The (100) face of barium silver antimonide (BaAg4Sb2) [P42/mnm] (8.5 Å film) was studied in PBEsol, where its surface energy equals 0.62 J/m2.
Within PBEsol, the (001) face of intermetallic AgCu3 [Imma] (22.1 Å film) is found to have a surface energy of 1.23 J/m2.
The (100) face of LaBaS2F [P4/nmm] (4.2 Å film) was studied in PET-MAD-S 1.6 (machine-learned potential), where its surface energy equals 0.60 J/m2.
Within LDA, the (001) face of YPo [Fm-3m] (15.6 Å film) (remark: doubtful: it includes the strain energy of another functional's geometry) is found to have a surface energy of 0.51 J/m2.
Within HSE06, the (100) surface of TiCu4 [I4/m] (11.6 Å film) (remark: doubtful: it includes the strain energy of another functional's geometry) is found to have a surface energy of 2.15 J/m2.
Within r2SCAN, the (010) face of AgOF [C2/m] (4.8 Å film) is found to have a surface energy of 0.21 J/m2.
Within PBEsol, the (110) face of ZnCd2SSe2 [Cmc21] (6.2 Å film) is found to have a surface energy of 0.60 J/m2.
Within HISS, the (10-10) face of zirconium iron silicide (Zr2Fe3Si) [P63/mmc] (4.3 Å film) (remark: doubtful: it includes the strain energy of another functional's geometry) is found to have a surface energy of 2.08 J/m2.
The (100) face of hafnium molybdenum nitride (HfMoN2) [Pnma] (5.4 Å film) was studied in HSE12s (remark: doubtful: it includes the strain energy of another functional's geometry), where its surface energy equals 3.04 J/m2.
The (10-11) face of strontium titanate [R-3] (4.4 Å film) was studied in r²SCAN+D3(BJ), where its surface energy equals 0.88 J/m2.
Within r2SCAN, the (001) face of potassium permanganate [Pnma] (11.1 Å film) is found to have a surface energy of 0.16 J/m2.
The (001) face of bct tin [I4/mmm] (11.8 Å film) was studied in WC (remark: doubtful: it includes the strain energy of another functional's geometry), where its surface energy equals 0.53 J/m2. Experiment gives Sn (I41/amd) a mean surface energy of 0.68 J/m² (solid at melting point).
Within r2SCAN, the (10-10) face of intermetallic La3Ir2PtSn3 [P-62m] (19.4 Å film) is found to have a surface energy of 1.10 J/m2.
Within LDA, the (100) face of intermetallic FeCo3Pd3 [Imm2] (4.0 Å film) (remark: doubtful: it includes the strain energy of another functional's geometry) is found to have a surface energy of 2.76 J/m2.
Within HSE06, the (10-10) face of intermetallic TiCu3 [P63/mmc] (9.2 Å film) (remark: doubtful: it includes the strain energy of another functional's geometry) is found to have a surface energy of 1.56 J/m2.
Within r2SCAN, the (100) face of Rb2N3I [P4/mbm] (9.3 Å film) is found to have a surface energy of 0.19 J/m2.
Within r²SCAN+SOC, the (010) face of sodium cadmium germanide (Na6CdGe2) [C2/m] (5.2 Å film) is found to have a surface energy of 0.34 J/m2.
Within r2SCAN, the (100) face of intermetallic Mo5Ag [P2/m] (5.3 Å film) is found to have a surface energy of 2.65 J/m2.
Within PBEsol, the (110) face of intermetallic Cr8Co [I4/mmm] (11.9 Å film) (remark: doubtful) is found to have a surface energy of 3.56 J/m2.
The (001) face of hafnium cobalt silicide (HfCoSi) [Pnma] (14.0 Å film) was studied in HISS (remark: doubtful: it includes the strain energy of another functional's geometry), where its surface energy equals 3.06 J/m2.
Within r2SCAN, the (110) face of Sn2Pb2S3Se [P4mm] (5.9 Å film) is found to have a surface energy of 0.07 J/m2.
Within EAM (force field), the (10-11) face of gold [Fm-3m] (12.1 Å film) is found to have a surface energy of 0.79 J/m2. Measurements on Au (Fm-3m) find a mean surface energy of 1.41 J/m² (at melting point, in vacuum, zero creep).
Within MACE-MPA-0 (machine-learned potential), the (100) face of AlAg2BSe4 [I-4] (14.4 Å film) is found to have a surface energy of 0.54 J/m2.
The (10-10) surface of ZrGe2O6 [P-31m] (12.7 Å film) was studied in PBEsol, where its surface energy equals 1.60 J/m2.